formula & system & functional & remark & longitudinal sound speed along c at open circuit [km/s] \\
\hline
layer-ordered wurtzite AlN with B on 25% of cation sites, all in every second (0001) cation layer & stress-free, Al36B12N48 cell & r2SCAN & - & 11.78 \\
Mg-substituted wurtzite ZnO (50% cation-site substitution) & (0001) film at -3% biaxial strain, one quasi-random Zn24Mg24O48 cell & PBEsol & not checked against measurements & 7.64 \\
wurtzite-type AlN with calcium substituted on 33.3% and vanadium on 16.7% of the cation sites & stress-free, one quasi-random Al24Ca16V8N48 cell & HSE06 & - & 7.31 \\
Ga-substituted wurtzite Al0.83Sc0.17N (8.33% cation-site substitution) & stress-free, one quasi-random Al36Sc8Ga4N48 cell & HSE06 & - & 9.56 \\
wurtzite-type Zn0.67Mg0.33O containing 8.33 at.% substitutional selenium on an anion basis & stress-free, one quasi-random Zn32Mg16O44Se4 cell & PBEsol & not checked against measurements & 6.43 \\
wurtzite ZnO with Mg on 75% of the cation sites & stress-free, one quasi-random Mg36Zn12O48 cell & HSE06 & not checked against measurements & 7.55 \\
wurtzite-type GaN with beryllium substituted on 12.5% and hafnium on 12.5% of the cation sites & stress-free, one quasi-random Ga36Be6Hf6N48 cell & LDA & not checked against measurements & 6.91 \\
Ca-substituted wurtzite ZnO (8.33% cation-site substitution) & (0001) film at +2% biaxial strain, one quasi-random Zn44Ca4O48 cell & PBEsol & not checked against measurements & 5.79 \\
La-substituted wurtzite GaN (16.7% cation-site substitution) & (0001) film at +3% biaxial strain, one quasi-random Ga40La8N48 cell & r2SCAN & not checked against measurements & 6.72 \\
Dy-substituted wurtzite AlN (16.7% cation-site substitution) & stress-free, one quasi-random Al40Dy8N48 cell & PBEsol & - & 8.11 \\
wurtzite-type AlN with beryllium substituted on 8.33% and titanium on 8.33% of the cation sites & stress-free, one quasi-random Al40Be4Ti4N48 cell & r2SCAN+rVV10 & - & 10.41 \\
Y-substituted wurtzite Al0.75Sc0.25N (4.17% cation-site substitution) & stress-free, one quasi-random Al34Sc12Y2N48 cell & LDA & - & 8.81 \\
La-substituted wurtzite AlN (16.7% cation-site substitution) & (0001) film at 0% biaxial strain, one quasi-random Al40La8N48 cell & r2SCAN+rVV10 & not checked against measurements & 8.76 \\
wurtzite AlN with Ca on 16.7% of the cation sites and Ti on 16.7% of the cation sites & (0001) film at -3% biaxial strain, one quasi-random Al32Ca8Ti8N48 cell & PBEsol & not checked against measurements & 9.25 \\
wurtzite GaN with Ca on 8.33% of the cation sites and Si on 8.33% of the cation sites & (0001) film at +2% biaxial strain, one quasi-random Ga40Ca4Si4N48 cell & r2SCAN+rVV10 & not checked against measurements & 7.67 \\
Er-substituted wurtzite AlN (4.17% cation-site substitution) & stress-free, one quasi-random Al46Er2N48 cell & HSE06 & - & 10.23 \\
Lu-substituted wurtzite GaN (16.7% cation-site substitution) & stress-free, one quasi-random Ga40Lu8N48 cell & r2SCAN+rVV10 & not checked against measurements & 6.69 \\
wurtzite GaN with Y on 25% of the cation sites & stress-free, one quasi-random Ga36Y12N48 cell & PBEsol & not checked against measurements & 6.64 \\
wurtzite Al0.67Sc0.33N carrying Ti on the cation sublattice at 2.08% site occupancy and C on the anion sublattice at 2.08% site occupancy & stress-free, one quasi-random Al31Sc16TiCN47 cell & r2SCAN & - & 8.74 \\
Sc-substituted wurtzite AlN (41.7% cation-site substitution) & (0001) film at +1% biaxial strain, one quasi-random Al28Sc20N48 cell & LDA & not checked against measurements & 7.96 \\
wurtzite-type AlN with zinc substituted on 8.33% and zirconium on 8.33% of the cation sites & (0001) film at -2% biaxial strain, one quasi-random Al40Zn4Zr4N48 cell & LDA & not checked against measurements & 9.89 \\
wurtzite-type AlN with boron substituted on 16.7% and lutetium on 16.7% of the cation sites & stress-free, one quasi-random Al32B8Lu8N48 cell & r2SCAN & - & 7.77 \\
wurtzite Al0.83Sc0.17N with In on 12.5% of the cation sites & stress-free, one quasi-random Al34Sc8In6N48 cell & HSE06 & - & 8.87 \\
wurtzite-type GaN with magnesium substituted on 4.17% and hafnium on 4.17% of the cation sites & stress-free, one quasi-random Ga44Mg2Hf2N48 cell & LDA & not checked against measurements & 7.70 \\